O_i near the a-SiO2/1L-MoS2 interface, 0.2 Å into the monolayer MoS2 from interface 1, bonded to 1 S at charge 0, bonded to 1 S at charge -2; HSE06+D3(BJ) (remark: one site in one model; shallow levels aren't counted); charge state stable throughout the bandgap of single-layer MoS2 0.00 e